DFT results

single Cr atom adsorbed on a suspended h-BN monolayer by r2SCAN+rVV10 (remark: the electrons may not be bound; the conduction band edge is a weakly bound state; such values missed their lab check) -> (-1/0) CTL below the CBM -0.05 eV
ordered Si₀.₅Ge₀.₅ (space group No. 216), Si knock-on, single 15.7 eV recoil event, 4 Ge nearest neighbours, 144-atom supercell at 0 K, initial velocity ~3° from [111] and 3° from the vector to one of those neighbours, aimed to miss the Ge atom 2.4 Å ahead by 0.1 Å by RPBE on r2SCAN geometries (remark: not checked against measurements) -> highest potential energy of any trajectory frame, referenced to the ideal crystal 11.86 eV
electron-induced dipolar dissociation of gaseous CHF₂CHF into H⁻ and C₂HF₃⁺, parent molecule: 1,2,2-trifluoroethyl radical by CCSD(T)//ωB97X-D3(BJ) (remark: not checked against measurements) -> 0 K thermochemical limit for the reaction 11.18 eV
Ga₂O₃ with an amorphous structure, one H2O molecule by transition-state theory on r2SCAN+rVV10 (remark: not checked against measurements; a learned potential made the glass; for the intact gas, which may also react with the glass; may be too low, as a cell with no path isn't counted; uncertain by an order of magnitude or more; a real film may be far more permeable; in some cells the gas reacts beyond the saddle, or one of the path's saddles is unconfirmed, so the barrier may be too low) -> log10 of the permeability in mol/(m s Pa) (dilute gas, 25 °C, median from one cell) -53.4, log10 of the permeability in mol/(m s Pa) (dilute gas, 200 °C, median from one cell) -39.8, log10 of the permeability in mol/(m s Pa) (dilute gas, 400 °C, median from one cell) -32.9
a-HfO₂ slab with 6.7 surface OH per nm², reaction O-H* + HfCp2Cl2 → O-Hf(C5H5)2Cl* + HCl (HfCp2Cl2 = dichlorobis(cyclopentadienyl)hafnium) at a full inhibitor layer of butanethiol (bound by BuSH + OH* → C4H9S* + H2O; 3.3 per nm²), less one molecule per cell,, cell footprint 1.19 nm², gas pressure set to 10 Pa by transition-state theory on HSE06-D3(BJ)//r2SCAN+rVV10 (remark: not checked against measurements; from a constrained structure, not a true saddle; one patch of a glass that a learned potential made; with estimated vibrations) -> log10 of the net rate per site in s⁻¹ at 150 °C, ignoring competing reactions 4.1, log10 of the net rate per site in s⁻¹ at 250 °C, ignoring competing reactions 4.0, log10 of the net rate per site in s⁻¹ at 350 °C, ignoring competing reactions 3.8
elementary step Mo(CO)₂* → Mo(CO)* + CO* on Mo(321) at an N precoverage of 10.8 nm⁻², 1.11 nm² of surface per periodic cell by harmonic transition-state theory on rev-vdW-DF2 (remark: this method missed its lab check on clean surfaces' barriers; the surface itself rearranges; the layer rearranges into a lower form than its reference; the layer has a lower arrangement that the search missed; the layer rearranges into a higher form than its reference, and a lower one may exist; the search may have missed a lower arrangement of the layer; only an estimate, as no saddle converged) -> log10 of the reverse rate constant in s⁻¹ at 300 °C, per site at unit coverages 1.2
(Y, F) co-doped anatase TiO₂ (2 Y_Ti + 2 F_O in 8 f.u.), lowest-energy configuration found, relaxed to zero stress, space group P1̄, parent anatase axes with a ≤ b, single domain at 0 K and constant strain by LDA (remark: the same calculation in r2SCAN+rVV10 missed its lab check; the anatase cell is partly reconstructed) -> mean static relative permittivity 41.9, static ε_r (E ∥ a) 41.1, b-axis static dielectric constant 57.2, static ε_r along c 27.4
amorphous InGaZnO₄ surface with OH at an areal density of 6.9 nm⁻², surface O atom (bonded to 2 Zn, and to Al of the adsorbate; 0.1 Å below the adsorbate-free surface's top heavy atom) beside the adsorbed product of the step O-AlMeCl* + H2O → O-AlCl(OH)* + CH4 (earlier: AlMe2Cl monomer binds at O-H and loses Me as CH4), coverage = 0.86/nm2 by r2SCAN on r2SCAN+rVV10 geometries (remark: one small patch, and a learned potential made the glass; the surface is metastable, as it has a lower form; the product may have lower forms) -> Q_Bader of O (ground state) -1.43 e, QTAIM charge of O in the presence of the core hole, including the hole's charge -0.83 e
W adatom on free-standing monolayer 2H-MoTe₂ by rev-vdW-DF2 (remark: the same atoms are lower as another defect; such values missed their lab check) -> (0/+1) CTL above the VBM 0.36 eV, (0/+1) CTL below the CBM 0.75 eV, vacuum-referenced (+1/0) charge transition level -4.72 eV
clean tungsten (110) surface, reaction HfCp(NMe2)3 → Hf(C5H5)(NMe2)2* + NMe2* (HfCp(NMe2)3 = (cyclopentadienyl)tris(dimethylamido)hafnium) at a full inhibitor layer of butanal (bound by butanal → C4H7O* + ½ H2; 4.0 per nm²), cell footprint 1.48 nm² by optB88-vdW//r2SCAN+rVV10 (remark: not checked against measurements; from a constrained structure, not a true saddle; the inhibitors move aside, over an unknown barrier) -> energy of the transition state with respect to the separated reactants 2.91 eV, barrier height measured from the adsorbed state 3.75 eV, shift of the transition-state energy by the inhibitor, inhibited less uninhibited surface, each at its best site 5.14 eV
reaction Rh(acac)3(g) + Al(C2H5)3(g) → RhAl(s) + 3 CH3CHO(g) + 6 C2H4(g) + 3 CO(g), acac: acetylacetonate by RPBE//rev-vdW-DF2 (remark: this method missed its lab check, putting depositions too far uphill) -> reaction energy from total electronic energies 4.08 eV, free energy of reaction, ΔG_r, at 200 °C and a partial pressure of 1 bar for each gas -4.35 eV, free energy of reaction, ΔG_r, at 300 °C and a partial pressure of 1 bar for each gas -5.93 eV, free energy of reaction, ΔG_r, at 400 °C and a partial pressure of 1 bar for each gas -7.48 eV
O interstitial in amorphous In-Ga-Zn-O (In:Ga:Zn = 1:2:1), at a site where it rests at charge 0 as a peroxide ion, with O bonded to Ga at 1.87 Å, Zn at 2.22 Å, and O bonded to Zn at 1.96 Å, In at 2.15 Å, Fermi level at the conduction band minimum, against ½O2 by HISS (remark: a learned potential made the glass; not checked against measurements, and a related check on crystals missed; a single hole may be bound too weakly; one site in one model) -> energy of formation for charge state -1 0.48 eV
amorphous ternary oxide containing indium and gallium in a mole ratio of 1 to 2, O atom (bonded to 2 In and 2 Ga at 1.95 to 2.28 Å), sample 2, generated by quenching, no defect introduced by r2SCAN with semicore states (remark: such values missed their lab check; a learned potential made the glass) -> ¹⁷O C_Q -1.51 MHz
bare Ru(0001), ordered monolayer of the thiol C11H24OS (R-SH → RS* + ½ H2, R = 11-hydroxyundecyl), 3.97 molecules per nm², 1 per cell by optB88-vdW on rev-vdW-DF2 geometries (remark: not checked against measurements; noisy by about 0.05 eV) -> work function of the unfunctionalized surface 5.32 eV
wurtzite Al0.67Sc0.33N with Mg on 2.08% of the cation sites and Ti on 2.08% of the cation sites, stress-free, one quasi-random Al30Sc16TiMgN48 cell by r2SCAN+rVV10 -> average Z*_Born(Al) for directions perpendicular to c 2.65 e, mean c-axis Born effective charge of Al 2.77 e, average Z*_Born(Sc) for directions perpendicular to c 2.99 e, mean c-axis Born effective charge of Sc 3.26 e, average Z*_Born(Mg) for directions perpendicular to c 1.83 e, mean c-axis Born effective charge of Mg 1.95 e
gas-phase dissociative ionization e⁻ + GaMe(NiPr2) → GaMe + NiPr2⁺ (rearranged) + 2 e⁻ by PBE0-D3(BJ)//ωB97X-D3(BJ) (remark: not checked against measurements) -> 0 K thermochemical limit for the reaction 6.64 eV